Simulation summary

According to TM, the (110) Cd2OTe surface [I-42d] (t_film = 4.1 Å) (remark: doubtful: it includes the strain energy of another functional's geometry) has a surface energy of 0.38 J/m2.
At the DFT (PBEsol) level, the (010) surface of Sc2InAl2N5 [Imm2] (6.6 Å film) shows a surface energy of 1.08 J/m2.
At the DFT (PBEsol) level, the (010) surface of InBi [Pmmn] (8.5 Å film) shows a surface energy of 0.50 J/m2.
According to DFT (PBEsol), the (101) Fe2PtPdNi2 surface [P4/mmm] (t_film = 10.2 Å) has a surface energy of 2.29 J/m2.
According to DFT-LDA, the (010) HfNiGe surface [Pnma] (t_film = 3.8 Å) (remark: doubtful: it includes the strain energy of another functional's geometry) has a surface energy of 2.23 J/m2.
At the HSE06 hybrid DFT level, the (010) surface of In4AlAs3Sb2 [Cm] (4.4 Å film) (remark: doubtful: it includes the strain energy of another functional's geometry) shows a surface energy of 0.40 J/m2.
According to HSE06 hybrid DFT, the (010) surface of Ca2AgCu2 [C2/c] (11.1 Å film) (remark: doubtful: it includes the strain energy of another functional's geometry) has a surface energy of 0.76 J/m2.
At the HISS level, the (010) surface of Ag2SiSeTe2 [Cmc21] (11.1 Å film) (remark: doubtful: it includes the strain energy of another functional's geometry) shows a surface energy of 0.20 J/m2.
At the DFT (PBEsol) level, the (110) Ta8Sn surface [I4/mmm] (t_film = 13.9 Å) shows a surface energy of 3.06 J/m2.
According to optB88-vdW, the (001) Cr3Co surface [Cmcm] (t_film = 8.0 Å) (remark: doubtful: it includes the strain energy of another functional's geometry) has a surface energy of 3.11 J/m2.
At the BEEF-vdW level, the (11-20) Hf4C2AsS surface [P-6m2] (t_film = 8.4 Å) (remark: doubtful: it includes the strain energy of another functional's geometry) shows a surface energy of 2.28 J/m2.
At the r2SCAN+D3(BJ) level, the (010) double perovskite MgLa2IrO6 surface (t_film = 11.2 Å) (remark: doubtful: it includes the strain energy of another functional's geometry) shows a surface energy of 1.72 J/m2.
According to r2SCAN+D4, the (11-20) ordered InP0.75As0.25 surface [R3m] (t_film = 10.5 Å) (remark: doubtful: it includes the strain energy of another functional's geometry) has a surface energy of 0.77 J/m2.
According to HSE06 hybrid DFT, the (10-10) Y2SiSe surface [R-3m] (t_film = 7.0 Å) (remark: doubtful: it includes the strain energy of another functional's geometry) has a surface energy of 1.55 J/m2.
According to r2SCAN meta-GGA, the (101) Mg4HfAg5 surface [P4/mmm] (t_film = 6.3 Å) has a surface energy of 1.22 J/m2.
At the r2SCAN+SOC level, the (010) surface of Pt6Ge3Si [Amm2] (3.5 Å film) (remark: doubtful: it includes the strain energy of another functional's geometry) shows a surface energy of 0.85 J/m2.
According to DFT (PBEsol), the (010) ordered In0.2Ga0.8As surface [Cm] (t_film = 4.1 Å) has a surface energy of 0.53 J/m2.
At the HSE06 hybrid DFT level, the (100) Sc2O surface [I41/amd] (t_film = 10.9 Å) (remark: doubtful: it includes the strain energy of another functional's geometry) shows a surface energy of 1.24 J/m2.
According to r2SCAN meta-GGA, the (010) Ag2Zn2TeO6 surface [C2/m] (t_film = 9.2 Å) has a surface energy of 0.68 J/m2.
According to HSE06 hybrid DFT, the (101) NbGa surface [I41/amd] (t_film = 10.7 Å) (remark: doubtful: it includes the strain energy of another functional's geometry) has a surface energy of 2.49 J/m2.
According to HSE06 hybrid DFT, the (100) YScSi surface [I4/mmm] (t_film = 4.2 Å) (remark: doubtful: it includes the strain energy of another functional's geometry) has a surface energy of 1.25 J/m2.
At the DFT (PBEsol) level, the (100) Au2Zn3 surface [Fdd2] (t_film = 4.6 Å) shows a surface energy of 0.84 J/m2.
According to HSE06 hybrid DFT, the (110) MgLaAgIn surface [F-43m] (t_film = 12.9 Å) (remark: doubtful: it includes the strain energy of another functional's geometry) has a surface energy of 0.84 J/m2.
At the r2SCAN meta-GGA level, the (100) HfPdCuSi2 surface [I-4m2] (t_film = 7.5 Å) shows a surface energy of 1.95 J/m2.